DFT results

1. rhombohedral Co8Ta5 in No. 166: r²SCAN highest spin moment in any atom-centred sphere 1.78 μB